Calculated properties

- monoclinic ZrO2 (P21/c), interstitial N, charge -2, spin 1/2, about C1 symmetry, nucleus: O with 3 Zr at 2.05 to 2.19 Å and 1 N at 2.20 Å, 2.2 Å from the atom with the most spin: PBEsol on HSE06 geometries (remark: this charge is never the stable one) isotropic ¹⁷O hyperfine constant A_iso -32.0 MHz, ¹⁷O anisotropic hfi parameter (A∥ − a)/2 -31.4 MHz, CQ(¹⁷O) 1.12 MHz, net spin within the atom's Voronoi cell 0.193 electrons
- wurtzite ZnO (P6₃mc, No. 186), gold-on-zinc substitution, charge +2, spin 1/2, about Cs symmetry, nucleus: O with 3 Zn at 1.95 to 2.06 Å and 1 Au at 2.01 Å, 3.48 Å from the atom with the most spin, mean of 2 alike: DD-PBE0 on HSE06 geometries isotropic ¹⁷O hyperfine constant A_iso -3.81 MHz, ¹⁷O anisotropic hfi parameter (A∥ − a)/2 -9.42 MHz, CQ(¹⁷O) -6.45 MHz, net spin within the atom's Voronoi cell 0.048 electrons